Simulation summary

* hydroxylated monoclinic HfO₂ (1̄11) with terminal and bridging OH densities of 2.3 and 2.3 nm⁻² respectively, reaction O-H* + O-GaMe2* → (O)2GaMe* + CH4 (later ligand exchange; following O-H* + GaMe3 → O-GaMe2* + CH4; the grafted Ga is bonded to one O and one OH of the surface), A_cell = 1.31 nm²: r2SCAN+rVV10 zero-point correction to the activation barrier -0.13 eV, zero-point correction to the reaction energy (to the separated products) -0.04 eV
* N vacancy with added Cl near the SiO₂/GaN(11̄00) interface, distance from interface 1 into the GaN: 0.5 Å: DFT-HSE06 (remark: one site in one model; its depth differs with its charge) net spin moment (charge state 0) 0.00 μB, length of the Cl atom's shortest bond, to Si (charge state 0) 2.120 Å, intrinsic atomic orbital (IAO) charge of the Cl atom (charge state 0) -0.11 e
* solid Ti2(iPr-amd)2Cl6, P21/c molecular crystal with 2 formula units in the primitive unit cell: rev-vdW-DF2 density 1.506 g/cm³, lattice constant along the unique axis 10.563 Å, lowest optical phonon wavenumber at Γ 16 cm-1
* amorphous In-Ga-Zn-O (In:Ga:Zn = 3:1:1), In atom (bonded to 6 O; 3.57 Å from the defect) at an O vacancy (charge 0; the missing O was bonded to 1 In and 2 Ga; nearest metals In at 1.4 Å, Ga at 1.8 Å, Ga at 2.3 Å, In at 3.5 Å and In at 3.5 Å): DFT-r2SCAN (remark: such values missed their lab check, which had only other elements; a learned potential made the glass; it may ionize in a larger cell) quadrupole coupling C_Q of ¹¹⁵In 170 MHz, field-gradient asymmetry η 0.66
* amorphous In-Zn oxide (In:Zn = 1:3), Zn atom (bonded to 4 O at 1.93 to 2.06 Å), defect-free, quenched sample 5: DFT-r2SCAN (remark: such values missed their lab check; a learned potential made the glass) quadrupole coupling C_Q of ⁶⁷Zn 29.3 MHz, field-gradient asymmetry η 0.09
* bixbyite In₂O₃, point defect B_{In}, C2-symmetric In site, q = +3, 1 unpaired electron(s), off-centre B, no free-carrier scattering, 1×10²⁰ cm⁻³: HSE06 (partly with r2SCAN force constants) + T-matrix and Boltzmann transport (remark: the same calculation in r2SCAN missed its lab check on dopants that give free carriers; the defect's scattering is probably a little low; leaves out scattering by the defect's spin or reorientation) mean phonon-defect scattering rate from the force-constant change alone (0.5 THz) 0.14 ns⁻¹, mean phonon-defect scattering rate from the force-constant change alone (1 THz) 2.5 ns⁻¹, mean phonon-defect scattering rate from the force-constant change alone (1.5 THz) 16 ns⁻¹, mean phonon-defect scattering rate from the force-constant change alone (2 THz) 67 ns⁻¹, mean phonon-defect scattering rate from the force-constant change alone (3 THz) 150 ns⁻¹, mean phonon-defect scattering rate from the force-constant change alone (4 THz) 130 ns⁻¹
* Si(111):F with one F per top Si, etch step (*Si)3Si• + PF5(g) → (*Si)3SiF + PF4(g) (the dangling bond taking F from PF5), 1.15 nm² slab cell: transition-state theory on rev-vdW-DF2//r2SCAN+rVV10 (remark: r2SCAN+rVV10 missed its lab check on barriers; a structure isn't fully relaxed; semilocal DFT tends to lower or remove radicals' barriers) log10 of the rate of crossing the barrier in s⁻¹ (from the gas at 1 Torr, per free site, 25 °C) -8.4, log10 of the rate of crossing the barrier in s⁻¹ (from the gas at 1 Torr, per free site, 250 °C) -4.2, log10 of the rate of crossing the barrier in s⁻¹ (from the gas at 1 Torr, per free site, 600 °C) -1.7
* bare AlN (101̄0) substrate, C atom (bonded to 3 F and C; one of 2 alike) of intact adsorbed hexafluoroacetylacetone (enol), coverage = 1.08/nm2: HSE06 ΔSCF on r2SCAN+rVV10 geometries (remark: its lab check passed, but had no case like this; at best metastable, as a reacted form is lower; less sure, as electrons probably drifted into a level that the hole pulls down) core-level C 1s binding energy (from the vacuum level of the adsorbate-free surface, calibrated to one measured line) 297.72 eV
* rock-salt ZrN in Fm-3m, Ni on Zr's site next to a vacancy of Zr, in the lowest form on its migration path: RPBE (remark: a rival form or path lies close; not checked against measurements) relaxation volume -3.6 Å³
* •N≡Ga3 dangling bond with an added F, near the interface of Al₂SiO₅ on GaN(0001), depth 1.2 Å in the GaN, N-polar (0001̄) face against Al₂SiO₅, interface 2: DFT-HSE06 (remark: one site in one model; shallow levels aren't counted; a lower structure may be missing; the passivant doesn't stay bonded at the defect; the defect moves or rebonds away from this site; its depth differs with its charge) stable charge with the Fermi level at the VBM of GaN 0.00 e, stable charge with the Fermi level at the CBM of GaN -2 e
* a Si vacancy with added H near the interface of HfO2 on Si(001), 3.1 Å into the Si from interface 1, the upper (001) face of Si against HfO2: HISS (remark: one site in one model; one charge is only metastable; the same calculation in HSE06 missed its lab check) transition level above valence band of Si (-1/-2) 1.66 eV
* amorphous In-Ga-Zn-O (In:Ga:Zn = 10:1:1), In atom (bonded to 6 O; 3.84 Å from the defect) at an O vacancy holding one H (charge +1; as H on metal; the missing O was bonded to 3 In and 1 Zn; nearest metals In at 2.2 Å, In at 2.3 Å, Zn at 2.7 Å, In at 2.7 Å and Zn at 3.6 Å): LAK on r2SCAN geometries (remark: such values missed their lab check, which had only other elements; a learned potential made the glass) quadrupole coupling C_Q of ¹¹⁵In -132 MHz
* beta-Ga₂O₃, Va_{Ga}-F_{O} pair, Ga site with 4 O neighbours at a mean 1.84 Å and O site with 3 Ga neighbours at a mean 1.91 Å, magnetic moment 3 μ_B at q = +1 and 2 μ_B at q = 0, metastable configuration at q = +1: DD-r2SCAN (remark: the host also self-traps holes; from an extrapolated curve; such barriers missed their lab check, and real ones can be far lower) classical capture barrier from the configuration-coordinate curves (hole capture at charge 0) 0.00 eV
* hydroxylated anatase TiO2(001), with 4.7 terminal OH per nm², reaction O-H* + TiF4 → O-TiF3* + HF (first ligand exchange), 1.28 nm² cell: ωB97M-V//r2SCAN+rVV10 (remark: r2SCAN+rVV10 missed its lab check on barriers; the saddle covers only part of the step) activation barrier (from the adsorbed state) 0.59 eV, transition-state energy (relative to the separated reactants) -0.48 eV, reverse barrier (from the adsorbed products) 0.15 eV, overall barrier (largest rise from any state to a later one, desorption included) 0.77 eV
* subsurface interstitial F under the Sc-terminated ScSi(010) surface, axes c < a < b, the most weakly bound atom of an adsorbed layer of 5.2 F atoms/nm² (3 per cell), with the others left on the surface, most stable site up to 2.15 Å deep: rev-vdW-DF2 vibrational frequency of F in the fixed host (lowest of three modes) 195 cm⁻¹, vibrational frequency of F in the fixed host (middle of three modes) 320 cm⁻¹, vibrational frequency of F in the fixed host (highest of three modes) 384 cm⁻¹
* wurtzite-type Al₀.₆₇Sc₀.₃₃N with yttrium substituted on 16.7% of the cation sites, (0001) epitaxial film, -1% biaxial strain, alloy modeled by one Al₂₄Sc₁₆Y₈N₄₈ SQS, polarization reversal of 48 formula units along the lowest path found without constraints: HSE06 on r2SCAN+rVV10 geometries (remark: not checked against measurements) switching barrier 47.9 meV per formula unit
* SiBrI3 adsorbed on Si-terminated Mo5Si3(110): detailed balance with unit sticking on r2SCAN+rVV10//rev-vdW-DF2 (remark: the same calculation in rev-vdW-DF2 missed its lab check on binding energies) log10 of the desorption rate constant in s⁻¹ (200 °C) -8.4, log10 of the desorption rate constant in s⁻¹ (300 °C) -3.9, log10 of the desorption rate constant in s⁻¹ (400 °C) -0.8
* low-cristobalite SiO₂(101) (single-silanol coverage: 4.9 nm⁻²), band of the Hf-O stretch of OH bonded to Hf (mixed with the motion of the slab's own bonds; the highest in wavenumber of 3 such; one mode per cell) at the reacting site before the step Hf-O-H* + SiH(NMe2)3 → Hf-O-SiH(NMe2)2* + HNMe2 (earlier: HfCl4 binds at O-H and loses Cl as HCl, then H2O replaces the grafted group's Cl with OH, releasing HCl (three times)), 1.6 nm² per periodic cell: DFT-PBEsol mean length of the stretching bonds 1.915 Å
* Mo2C in Pbcn, Hf migration by the vacancy mechanism, on Mo's site, paired with a vacancy of Mo, axes a < c < b: RPBE on r2SCAN geometries (remark: not checked against measurements) solute-vacancy binding energy (positive if they attract) 0.04 eV
* non-crystalline In-Ga oxide of metal composition In:Ga = 1:5, O atom (bonded to 2 In and 2 Ga at 1.87 to 2.43 Å), non-defective cell, melt-quench realization 7: HSE06 on r2SCAN geometries (remark: such values missed their lab check; a learned potential made the glass) quadrupole coupling C_Q of ¹⁷O 2.34 MHz
* non-crystalline Ga-Zn oxide of metal composition Ga:Zn = 1:5, O atom (bonded to 1 Ga and 3 Zn; 3.57 Å from the defect) at interstitial H (charge +1; as a hydroxyl; nearest metals Zn at 2.6 Å, Zn at 2.6 Å, Zn at 2.7 Å, Zn at 3.1 Å and Ga at 3.4 Å): LAK on r2SCAN geometries (remark: such values missed their lab check; a learned potential made the glass; includes a lasting rearrangement of the glass) quadrupole coupling C_Q of ¹⁷O 2.22 MHz
* 4H-SiC in P63mc, C on Si's site next to a vacancy of Si, on the hexagonal site of Si and the quasi-cubic site of Si, net spin 0 μB at charge 0 and 1 μB at charge -1, in a metastable form at charge -1: DFT-r2SCAN (remark: the spin is unsure; may be a broken-symmetry spin state; such values missed their lab check) emission width at 0 K (electron capture at charge 0) 0.33 eV, emission width at 0 K (hole capture at charge -1) 0.34 eV
* surface reaction Mo(N(CH₃)₂)4(NH₃)* → Mo(N(CH₃)₂)4* + NH₃* on β-Mo₂N(001) with mixed Mo/N termination: harmonic transition-state theory on rev-vdW-DF2 (remark: this method missed its lab check on barriers; the program warned about an electronic state; the barrier may be far too high, as the path may not begin at the reactant's lowest pose; no saddle, as the path falls straight to the products; further bonds break past the saddle) log10 of the backward rate constant in s⁻¹ (300 °C, per site at unit coverages) 0.9
* Al(N(CH3)2)2 adsorbed on Al-terminated Ni2Al3(10-11): rev-vdW-DF2 shortest bond from adsorbate Al to surface Al 2.45 Å, shortest bond from adsorbate Al to surface Ni 2.69 Å, shortest bond from adsorbate N to surface Al 2.09 Å, Al-N bond length within the adsorbate 1.94 Å, C-N bond length within the adsorbate 1.48 Å